Crystal & Space group & Case & Functional & Specific surface energy [J/m²] \\
\hline
Au₃Cu₃Ga & P6₃/m, #176 & (0001)-oriented surface, 9.0 Å film & DFT (PBEsol) & 1.07 \\